We ran rev-vdW-DF2 on GaHf₆InN (P3m1) (remark: doubtful: it includes the strain energy of another functional's geometry) and found that its mixing energy relative to Hf₆In₂N and Hf₆Ga₂N in the P-3m1 structure is 9.566 meV atom⁻¹.